{"formula": "Ta2Nb7", "sg": "C2/m", "xc": "HSE12s", "V/N [Å³/atom]": 17.9}